ordered ScSi0.5Ge0.5 (Amm2), +2.25% [010]/[001] shear strain; PBEsol; wavenumber of the lowest-lying optical phonon at the Brillouin zone centre (negative if imaginary): 149.3 cm⁻¹
ordered Rb0.5Na0.5AgSe (P-3m1); PBEsol; wavenumber of the lowest-lying optical phonon at the Brillouin zone centre (negative if imaginary): 45.76 cm⁻¹